Calculated properties

When Pd_La^0 (15-fold site) in PdLa3 (space group Cmcm, no. 63) (Pd-rich case, periodic cell with 24 atoms) is calculated with hybrid DFT (HSE06) (remark: doubtful: it includes the strain energy of another functional's geometry), the defect formation enthalpy ΔH_f is -0.40 eV.
When PdRh2Ru (11-20) (space group R-3m, no. 166) (slab thickness = 6.7 Å) is calculated with PET-OMat-S (machine-learned potential), the surface energy is 2.23 J/m2.
When O_N in MoHf4C3N2 (space group R-3m, no. 166) (1 out of 6) is calculated with MS-PBEl (remark: doubtful: it includes the strain energy of another functional's geometry), the ΔE_sub is -1.59 eV.
When Cd6HgMgS4Se4 (space group Pm, no. 6) is calculated with DFT (PBEsol), the hole eff. mass (directional harmonic avg.) is 0.241 mₑ and the formation energy referenced to the R3m phases of HgCd3S2Se2 and MgCd3S2Se2 is 0.412 meV/atom.